{"formula": "intermetallic BaEu2Cu6Al3", "sg": "C2/m, no. 12", "case": "biaxially strained by +3.6% in the (010) plane", "xc": "PBEsol", "net magnetization [μB/atom]": 1.18}
{"formula": "YSeF (yttrium fluoroselenide)", "sg": "P6_3/mmc, no. 194", "xc": "r2SCAN", "CBM effective mass [mₑ]": 0.61}
{"formula": "intermetallic VCd3", "sg": "Pm-3m, no. 221", "xc": "MACE-MPA-0 (machine-learned potential)", "lowest ω_opt(Γ) (< 0 if imaginary) [1/cm]": 82.52}
{"formula": "KPH", "sg": "P1, no. 1", "xc": "HSE06", "mass density [g/cc]": 1.515, "mean distance to the closest neighbouring atom [Å]": 1.875, "lattice parameter c [Å]": 6.091, "d_avg (K site to first-shell neighbours) [Å]": 3.251}
{"formula": "TiNb3CN3", "sg": "R3m", "case": "-4.5% biaxial strain in the (10-10) plane, other dimensions held", "xc": "rev-vdW-DF2", "electronic DOS in a window of about ±0.2 eV centered on the Fermi energy [states/eV per atom]": 0.355}
{"formula": "niobium zirconium carbide (Nb4ZrC4)", "sg": "I4/m, no. 87", "xc": "PBEsol", "electronic DOS in a window of about ±0.2 eV centered on the Fermi energy [states/eV per atom]": 0.457}
{"formula": "B6As5Sb", "sg": "Pm", "case": "-1% biaxial strain in the (100) plane", "xc": "r2SCAN", "harmonic mean of the directional hole effective masses [mₑ]": 0.227, "strain energy Es [meV atom⁻¹]": 3.201, "mean biaxial stress (tension positive) [GPa]": -3.544}
{"formula": "Pd2SrAsP3", "sg": "Imm2, no. 44", "case": "biaxially strained by -1.6% in the (010) plane", "xc": "PBEsol+DMFT", "maximum long-time d-shell magnetic moment in the paramagnetic phase [Bohr magnetons]": 0.017, "maximum equal-time d-shell moment [Bohr magnetons]": 0.713, "effective mass enhancement": 1.018}
{"formula": "SeO2 (selenium dioxide)", "sg": "Pmc2_1, no. 26", "xc": "HSE06+D3", "longest O bond length in the first coordination shell [Å]": 1.791}
{"formula": "intermetallic TaW2Ag", "sg": "Fm-3m, no. 225", "xc": "HSE06", "remark": "doubtful", "mean carrier speed at the Fermi energy [10⁵ m/s]": 3.616}
{"formula": "LuAg2", "sg": "P6/mmm", "xc": "PET-MAD-S 1.6 (machine-learned potential)", "remark": "without LO-TO splitting", "ω_max(Γ) [1/cm]": 173}
{"formula": "MnVB6", "sg": "Cm", "xc": "LDA", "electronic DOS in a window of about ±0.2 eV centered on the Fermi energy [states/eV per atom]": 0.332, "spin polarization around the Fermi energy [%]": 4.95, "highest spin moment of any atom [Bohr magnetons]": 0.732}
{"formula": "AlGa4BAs6", "sg": "P3m1, no. 156", "xc": "r²SCAN0", "calculated band-gap energy [eV]": 1.53}
{"formula": "AuPd2SnBi", "sg": "P3m1", "xc": "r2SCAN", "mass density [g/cc]": 10.60, "mean distance to the closest neighbouring atom [Å]": 2.694, "lattice parameter a [Å]": 4.024, "lattice parameter c [Å]": 8.240, "d_avg (Pd site to first-shell neighbours) [Å]": 2.713}
{"formula": "ordered Ga0.25Al0.75P0.75As0.25", "sg": "R3m, no. 160", "xc": "PBEsol", "C13 [GPa]": 43.61, "C33 [GPa]": 160.7, "C44 [GPa]": 40.25, "polycrystalline Poisson's ratio ν (Hill average)": 0.267, "empirically predicted hardness HV [GPa]": 6.864, "polycrystalline longitudinal sound velocity [km/s]": 6.737}
{"formula": "HfSi5N8", "sg": "F-43m, no. 216", "xc": "AM05", "CBM effective mass [mₑ]": 0.49}